We ran GGA-PBEsol on Ni7Au2 (P-31m) and found that its net magnetic moment μ is 0.43 μ_B/atom.
We ran MS-PBEl on CoPd<sub>2</sub>Ni<sub>2</sub> (No. 107) and found that its net magnetic moment μ is 0.83 μ_B/atom.